DFT results

We ran r²SCAN+rVV10 on Cs$_{4}$AsI in Pmn2$_{1}$ and found that its mass density is 4.08 g/cm3 and its cohesion energy is 2.16 eV per atom.

We ran r2SCAN on Hg$_{3}$TeI$_{4}$ in P1 and found that its net magnetic moment μ is 0.00 Bohr magnetons per atom.

When KAuTe$_{4}$ in P2/c is calculated with r²SCAN+rVV10, the volume per atom is 35.3 Å³ per atom.

When BaThAs$_{2}$ in P6$_{3}$/mmc is calculated with r²SCAN+rVV10, the mass density is 6.85 g/cm3 and the cohesion energy is 5.26 eV per atom.